DFT results

## pristine GaN(10-10), surface Ga atom (bonded to H and 3 N; 0.1 Å above the adsorbate-free surface's top heavy atom; one of 2 alike) beside reacted Si2H6 (split into H4Si2 (on N) and 2 × H (on Ga)), θ = 1.01 nm⁻²
r2SCAN ΔSCF on r2SCAN+rVV10 geometries results
remark: its lab check passed, but had no case like this; its calibration, in a metal, may not carry over; other products may be lower
core-level Ga 2p3/2 binding energy (from the vacuum level of the adsorbate-free surface, calibrated to one measured line): 1121.92 eV